## HfCrAl4 [Pmma], (001) surface, 19.7 Å film
GGA-PBEsol results
magnetization M: 0.22 μ_B/atom